Task: estimate the rev-vdW-DF2 result for solid Ta(C5Me5)(C7H7) (C7H7 has SMILES C1=CC=C[CH-]C=C1) (molecular crystal, space group Pnma, 4 formula units per primitive cell, an ordered model of a disordered crystal).
Answer: mass per unit volume 1.920 g/cc, minimum cell length 10.365 Å, intermediate lattice parameter 11.285 Å and maximum cell length 12.047 Å

Q: What does r²SCAN+rVV10 give for O-deficient, B-doped monoclinic HfO2 (P21/c), 6.25% of cation sites holding B and 1.56% of O sites empty for charge neutrality (0 GPa, Hf30B2O63 quasirandom supercell, single configuration)?
A: The volumetric mass density is 9.673 g/cc and the ω_eff of the polar phonons is 357 cm⁻¹.

Task: estimate the rev-vdW-DF2 result for crystalline Rh(acac)3 (molecular crystal, P21/c symmetry, primitive-cell Z = 4, hypothetical structure with the Cr analogue as template).
Answer: mass per unit volume 1.663 g/cc, unit-cell length along the unique axis 7.379 Å and Γ-point frequency of the lowest optical branch 14 cm⁻¹

Q: What does r²SCAN+rVV10 give for tetragonal (P42/nmc) ZrO2 with Si on 6.25% of the cation sites (clamped to the polar phase's (111) plane at +1% biaxial strain, in its own lowest orientation, one quasi-random Zr30Si2O64 cell) (remark: the tetragonal cell is distorted, and is tetragonal only on average)?
A: The volumetric mass density is 5.870 g/cc and the ω_eff of the polar phonons is 253 cm⁻¹.

Q: What does rev-vdW-DF2 give for solid Rh(C5H7O3)3 (C5H7O3 has SMILES COC(=O)C=C(C)[O-]) (molecular crystal, P-1 symmetry, primitive-cell Z = 2, hypothetical structure with the Al analogue as template)?
A: The mass per unit volume is 1.649 g/cc.

Task: estimate the GGA-PBEsol result for H randomly substituted for N in cubic hafnium(III) nitride [Fm-3m] (6% of N sites, equivalent to 2.9 per 100 total lattice sites).
Answer: crystallographic density D_x 14.1 g/cc and relative volume difference from the pristine crystal with the same number of sites (uncertain by 0.5 percentage points or more) 0.0 %

Task: estimate the r²SCAN+rVV10 result for AlN (wurtzite), Y content 33.3% of cation sites (0 GPa, Al32Y16N48 quasirandom supercell, single configuration).
Answer: volumetric mass density 4.084 g/cc, effective polar-mode frequency perpendicular to the c-axis 541 cm⁻¹ and c-axis effective polar phonon wavenumber 440 cm⁻¹

Q: What does r²SCAN+rVV10 give for Hf0.5Zr0.5O2 in the tetragonal P42/nmc structure with Sr replacing 3.12% of the cations, charge-balanced by vacancies on 1.56% of the O sites (coherent with the (001) plane of the polar phase at -3% biaxial strain, in its own most stable orientation, one SQS supercell (Zr16Hf15SrO63))?
A: The volumetric mass density is 8.291 g/cc and the ω_eff of the polar phonons is 205 cm⁻¹.

Q: What does PBEsol on rescaled r²SCAN cells give for non-crystalline Ti47N33O20 (nonmagnetic calculation) (remark: not checked against measurements; a learned potential made the glass)?
A: The mass density (ρ_m) is 4.74 g/cc.

Task: estimate the r²SCAN+rVV10 result for wurtzite Al0.75Sc0.25N with Lu on 8.33% of the cation sites (stress-free, one quasi-random Al32Sc12Lu4N48 cell).
Answer: volumetric mass density 4.119 g/cc, effective polar-mode frequency perpendicular to the c-axis 605 cm⁻¹ and c-axis effective polar phonon wavenumber 485 cm⁻¹

Q: What does r²SCAN+rVV10 give for P21/c monoclinic ZrO2 with cation-site Al (12.5%) and anion-site F (6.25%) (0 GPa, Zr28Al4O60F4 quasirandom supercell, single configuration)?
A: The volumetric mass density is 5.549 g/cc and the ω_eff of the polar phonons is 346 cm⁻¹.

Task: estimate the rev-vdW-DF2 result for solid-phase La(C5H5)3 (molecules joined by long bonds, space group P21/c, 8 formula units per primitive cell, hypothetical packing copied from the Ho analogue).
Answer: mass per unit volume 1.870 g/cc and unit-cell length along the unique axis 14.331 Å

Q: What does r²SCAN+rVV10 give for monoclinic (P21/c) ZrO2 with Ge on 6.25% of the cation sites (clamped to the polar phase's (111) plane at +2% biaxial strain, in its own lowest orientation, one quasi-random Zr30Ge2O64 cell)?
A: The volumetric mass density is 5.988 g/cc and the ω_eff of the polar phonons is 339 cm⁻¹.

Task: estimate the GGA-PBEsol result for Ti randomly substituted for Al in tetragonal titanium monoaluminide [P4/mmm] (12% of Al sites, equivalent to 5.9 per 100 total lattice sites).
Answer: crystallographic density D_x 4.04 g/cc and relative volume difference from the pristine crystal with the same number of sites (uncertain by 0.5 percentage points or more) 0.7 %

Task: estimate the r²SCAN+rVV10 result for Zr:HfO2 (monoclinic P21/c, 50% cation substitution, adjacent cation planes ⊥ polar-phase a axis filled in sequence) (variable-cell relaxation to zero stress, Hf16Zr16O64 supercell).
Answer: volumetric mass density 8.001 g/cc and ω_eff of the polar phonons 348 cm⁻¹

Q: What does r²SCAN+rVV10 give for (Li, Hf)-codoped w-AlN with Li on 8.33% and Hf on 16.7% of cation sites (0 GPa, Al36Hf8Li4N48 quasirandom supercell, single configuration)?
A: The volumetric mass density is 4.821 g/cc, the effective polar-mode frequency perpendicular to the c-axis is 604 cm⁻¹ and the c-axis effective polar phonon wavenumber is 521 cm⁻¹.